DFT results

RhI3 (C2/m) by r2SCAN+rVV10 => mean Bader effective charge QB of Rh 0.29 e, mean Bader effective charge QB of I -0.10 e
Sc4NiPd3 (P4/mmm) by r2SCAN => C11 171 GPa, C12 90.7 GPa, C13 96.3 GPa, C33 171 GPa, C44 44.8 GPa, C66 45.2 GPa
KPuH2Br8 (P-1) by r2SCAN+rVV10 => magnetic moment 0.0 μB/atom
YPaSe4 (C2/m) by r2SCAN+rVV10 => mean Bader effective charge QB of Y 1.96 e, mean Bader effective charge QB of Pa 2.17 e, mean Bader effective charge QB of Se -1.03 e
K4TlLa3S8 (R-3m) by r2SCAN+rVV10 => Tl–S nearest-neighbor distance 2.82 Å, La–S nearest-neighbor distance 2.88 Å, K–S nearest-neighbor distance 3.18 Å
LiCuUS3 (Cmcm) by HSE06 => calculated VBM–CBM gap 2.1 eV
ordered Sr0.5Ca0.5Cu2 (Immm) by r2SCAN (remark: metallic, and in good metals electrons carry most of the heat) => Pugh's ductility index (B/G) 2.23, longitudinal speed of sound 4.15 km s⁻¹, transverse acoustic velocity 2.20 km s⁻¹, average sound velocity 2.45 km s⁻¹, Debye temperature θD 266 K, κ_min 0.63 W m⁻¹ K⁻¹
C17H14ClFN2O (P-1) by r2SCAN+rVV10 => me* (DOS) 16 m₀, electron effective density of states (Nc) at room temperature 1.6e+21 cm⁻³, CB1–CB2 separation 0.00 eV, effective hole mass 16 m₀, mh* (DOS) 14 m₀, effective density of states in the valence band at room temperature 1.2e+21 cm⁻³